DFT results

We ran r²SCAN on an O atom (bonded to 2 In and 2 Zn; 3.82 Å from the defect) at two interstitial H from a split H2 (charge 0; as one H on metal and a hydroxyl; the metals nearest to either H are In at 1.8 Å, Zn at 2.3 Å, In at 2.6 Å, In at 2.8 Å and In at 3.2 Å) in indium zinc oxide (amorphous, 5 In per 1 Zn) (remark: such values missed their lab check; a learned potential made the glass) and found that its ¹⁷O quadrupolar coupling constant C_Q is 1.56 MHz and its EFG asymmetry parameter η is 0.82. When one Ar atom in HfAl2O5 (amorphous) (at one cell's bottleneck, centred 1.09 Å from the nearest atom of the undisturbed glass, closest contact Ar to O 2.43 Å) is calculated with rev-vdW-DF2 on r2SCAN+rVV10 geometries (remark: not checked against measurements; a learned potential made the glass; bonds of the glass change; one of the path's saddles is unconfirmed, so the barrier may be too low), the gas permeation barrier, taken as the maximum insertion energy along the easiest path through the glass with respect to the free gas is 5.46 eV and the percolation barrier for diffusion through the glass, measured from the deepest site is 3.42 eV.